{"compound": "monoclinic Ta3SnGe5 (tantalum tin germanide)", "space_group": "C2", "method": "DFT-r2SCAN", "average distance from the Ta site to its 10 nearest neighbors [Å]": 2.837}